Computed values

Si on Hf's site near the interface of monoclinic HfO2(001) on amorphous SiO2, d = 5.8 Å from interface 1 into the monoclinic HfO2 layer, site with 7 O nearest neighbours | TASK (remark: one site in one model; a metastable level in HSE06; its depth differs with its charge; the same calculation in HSE06 missed its lab check) | transition level above valence band of monoclinic HfO2 (+1/0) 0.25 eV
MFM capacitor at V = 0 (film: Pca21 Hf0.5Zr0.5O2 (001), both electrodes: Mo (110)), abrupt-interface single-domain slab with 8 cation planes, ordered cation arrangement, film lattice imposed in plane on bcc Mo, zero of polarization at cubic fluorite, 1/2 F inserted at the top interface per topmost cation, P toward the bottom electrode | RPBE on r2SCAN+rVV10 geometries (remark: not checked against measurements) | out-of-plane electric field in the film (negative if it opposes the polarization) 1.3 MV/cm
shorted PbTiO3-based FeCAP (P4mm phase, (001) orientation) with Cr(001) electrodes, 16 cation planes thick, ending in TiO2 below and PbO above, bcc Cr strained to fit the film, abrupt single-domain model, polarized away from the top interface | r2SCAN+rVV10 (remark: not checked against measurements) | out-of-plane strain in the film's middle (relative to the bulk at the same in-plane lattice) -0.5 % | mean out-of-plane polar cation-anion offset in the bulk 0.41 Å
rutile GeO2, interstitial Au atom (Au_i) | DD-RSH-CAM (remark: a lower state may be missing; spin-orbit coupling matters here, and is left out; less sure for a partly filled d or f shell; an unsure finite-size correction; the host's gap may be too wide; this method missed its lab check) | transition level above valence band (+5/+4) 0.83 eV | transition level below conduction band (+5/+4) 4.36 eV
I41/amd TiO2 (anatase) as a freestanding (101) slab 6 cation layers thick, 2×1 cell, bare, doped with 1 N for O and 1 F for O per 39 Å² cell, dopants in the outermost cation layer | PBEsol on r2SCAN+rVV10 geometries (remark: the same calculation in r2SCAN+rVV10 missed its lab check) | segregation energy from the film's middle (negative if favorable) -0.376 eV per N
the aqueous cleavage of the Si-Si bond of Si(SiH3)3-SiH3 (a cluster model of silicon) by OH⁻ with N(CH3)4⁺, 3 further explicit waters, etchant at 1 mol/L, its parts already together, associative path | LC-ωPBE-D3(BJ)/SMD//B3LYP-D4 (remark: this method missed its lab check; the change with temperature is unreliable) | log10 of the Eyring rate per bond in s⁻¹ (80 °C, 1 mol/L of preassociated etchant) -0.2
monoclinic HfO2 (space group P2_1/c, monoclinic), defect pair of Nb at the Hf position and Mg at the Hf position (Nb_Hf–Mg_Hf), charge 0, spin 1/2, about C1 symmetry, nucleus: Hf with 7 O at 2.06 to 2.23 Å, 2.23 Å from the atom with the most spin | PBEsol on HSE06 geometries (remark: this charge is never the stable one) | net spin on the atom (in its Voronoi cell) -0.010 electrons
Si_Al defect near the interface between amorphous Al2O3 and the amorphous SiO2 beneath it, d = 0.1 Å from interface 2 into a-Al2O3, local coordination 4 × O | TASK (remark: one site in one model; includes a wider rearrangement of the stack; not converged with the cell's size; the same calculation in HSE06 missed its lab check) | transition level above valence band of amorphous Al2O3 (+1/-1) 4.01 eV
wurtzite-type Al0.86B0.14N(0001) capacitor with V-terminated VN(111) electrodes at zero bias, 8 cation planes, ordered alloy with zigzag minority-cation chains, rock-salt VN in-plane strained to the film, monodomain, layers counted from the interface that P points away from | r2SCAN+rVV10 (remark: not checked against measurements; an interface reacted) | out-of-plane polar cation-anion offset in cation plane 1 0.62 Å | out-of-plane polar cation-anion offset in cation plane 2 0.56 Å | out-of-plane polar cation-anion offset in cation plane 3 0.56 Å | out-of-plane polar cation-anion offset in cation plane 4 0.56 Å | out-of-plane polar cation-anion offset in cation plane 5 0.56 Å | out-of-plane polar cation-anion offset in cation plane 6 0.57 Å
α-cristobalite SiO2(101) surface with 4.9 single silanol groups/nm², reaction O-SiMe2Cl* + H2O → O-SiMe2(OH)* + HCl (co-reactant's ligand exchange; following O-H* + SiMe2Cl2 → O-SiMe2Cl* + HCl; the grafted Si is bonded to one O of the surface), simulation cell of area 1.63 nm² | transition-state theory on r2SCAN+rVV10 (remark: this method missed its lab check on barriers; a higher saddle may lie on the way) | log10 of the rate constant of crossing the barrier in s⁻¹ (from the adsorbed state, 300 °C) 2.0 | log10 of the rate constant of crossing the barrier in s⁻¹ (from the adsorbed state, 400 °C) 3.3
amorphous In-Ga-Zn oxide (In:Ga:Zn = 4:2:3), H atom (neighbours In at 2.08 Å (which has 4 O), In at 2.13 Å (5 O), In at 2.15 Å (5 O); nearest O at 2.58 and 2.73 Å) at an O vacancy holding one H (charge 0; as H on metal; the missing O was bonded to 3 In; nearest metals In at 2.0 Å, In at 2.0 Å, In at 2.3 Å, Zn at 2.8 Å and Zn at 3.0 Å) | LAK on r2SCAN geometries (remark: not checked against measurements; a learned potential made the glass; it may ionize in a larger cell; this form is never the stable one in HSE06) | isotropic ¹H hyperfine coupling 130 MHz | principal ¹H hyperfine value (smallest in size) 126 MHz | principal ¹H hyperfine value (middle in size) 127 MHz | principal ¹H hyperfine value (largest in size) 137 MHz
gaseous Ru(OOH)Cl3 | ωB97M-V//ωB97X-D3(BJ) | energy of the triplet relative to the singlet 23.1 kJ/mol
GaP (space group F-43m), interstitial Zn at the P core of the 30° Shockley partial, Burgers vector 1/6⟨112⟩, line along ⟨110⟩, glide plane (111), core structure: glide set, with its core atoms paired along the line, one defect per 15.4 Å of line | r²SCAN | distance from Zn to its nearest atom (at the core, charge 0) 2.22 Å | Löwdin charge of Zn (at the core, charge 0) 1.25 e | distance of its best site from the core's centre (charge 0) 0.8 Å | excess Voronoi volume of its best site in the clean core (charge 0) 2.0 %
bixbyite In2O3 (space group Ia-3, cubic), defect pair of N at the O position and Hf at the In position (N_O–Hf_In), charge 0, on the In site with 6 O at 2.13 to 2.23 Å, atom: Hf with 1 N at 2.07 Å and 5 O at 2.07 to 2.21 Å, part of the defect | r2SCAN ΔSCF (remark: such values missed their lab check, which had only other elements; the frozen core may make Hf's shifts 10 to 20% too large) | core-level Hf 4f binding-energy shift (relative to Hf on In's site at charge +1) -0.84 eV | initial-state part of the Hf 4f shift (relative to Hf on In's site at charge +1) -0.70 eV | final-state (screening) part of the Hf 4f shift (relative to Hf on In's site at charge +1) -0.14 eV
the gas-phase ligand exchange PtH3F3 + AlH3 → PtH4F2 + AlH2F | r2SCAN-D4//ωB97X-D3(BJ) (remark: not checked against measurements; a species has a lower, rearranged form; strong spin-orbit coupling is left out; a species is a high-lying triplet, not what would really form) | reaction enthalpy at 298 K -268.5 kJ/mol
ZrSiO4 (space group I41/amd), Re on Si's site | HSE (remark: spin-orbit coupling matters here, and is left out; less sure for a partly filled d or f shell; an unsure finite-size correction; the carriers may be the host's own; a charge may not be stable; the host's gap may be too narrow) | transition level above valence band (-3/-5) 5.80 eV | transition level below conduction band (-3/-5) 0.65 eV